orthorhombic CaBiMn2O6 [Pmn21]; r²SCAN+U; computed energy gap for the semiconducting spin direction: 2.71 eV
rhombohedral Mg3OsO6 [R-3]; r²SCAN; computed energy gap for the semiconducting spin direction: 2.35 eV
tetragonal Mn3Si5 [P-4n2]; r²SCAN; computed energy gap for the semiconducting spin direction: 1.06 eV
orthorhombic Rb2LiPuBr5 [Cmc21]; r²SCAN+rVV10; computed energy gap for the semiconducting spin direction: 4.96 eV
triclinic Mn3O5F [P-1]; r²SCAN+U; computed energy gap for the semiconducting spin direction: 2.49 eV
rhombohedral Rb2InAt6O18 [R-3]; r²SCAN; computed energy gap for the semiconducting spin direction: 3.18 eV
YbUSi2O7 [C2]; r²SCAN+U; computed energy gap for the semiconducting spin direction: 2.21 eV
orthorhombic BaEu2CoO5 [Immm]; r²SCAN+U; computed energy gap for the semiconducting spin direction: 2.19 eV
monoclinic Np2O2Br5 [C2/m]; r²SCAN+U; computed energy gap for the semiconducting spin direction: 2.06 eV
tetragonal Rb2CoI5 [I4mm]; r²SCAN+U+rVV10; computed energy gap for the semiconducting spin direction: 1.97 eV
monoclinic Mn2VSe4 [C2/m]; r²SCAN; computed energy gap for the semiconducting spin direction: 1.06 eV
CaCoH4 [Cmcm]; r²SCAN; computed energy gap for the semiconducting spin direction: 1.83 eV
RbK2Cu2Cl6 [C2/m]; r²SCAN+U+rVV10; computed energy gap for the semiconducting spin direction: 4.53 eV
cubic EuPuF6 [Fm-3m]; r²SCAN; computed energy gap for the semiconducting spin direction: 6.82 eV
cubic AuIr5S8 [F-43m]; r²SCAN; computed energy gap for the semiconducting spin direction: 0.21 eV
rhombohedral CsAgRu2O8 [R-3]; r²SCAN; computed energy gap for the semiconducting spin direction: 1.68 eV
orthorhombic Fr2NaMnAs2 [Ibam]; r²SCAN+rVV10; computed energy gap for the semiconducting spin direction: 1.59 eV
LiMgZnF6 [P42nm]; r²SCAN; computed energy gap for the semiconducting spin direction: 7.87 eV
quadruple perovskite BiCu3Cr4O12 [Im-3]; r²SCAN+U; computed energy gap for the semiconducting spin direction: 2.32 eV
Sr2MgSbO6 [Fm-3m]; r²SCAN; computed energy gap for the semiconducting spin direction: 4.61 eV
CaMnRuO6 [P312]; r²SCAN+U; computed energy gap for the semiconducting spin direction: 1.44 eV
triclinic Rb5Np2Cl12 [P-1]; r²SCAN+U; computed energy gap for the semiconducting spin direction: 4.00 eV
Ba2AmIrO6 [Fm-3m]; r²SCAN; computed energy gap for the semiconducting spin direction: 3.37 eV
RaMnAm2S5 [I4/mcm]; r²SCAN; computed energy gap for the semiconducting spin direction: 2.15 eV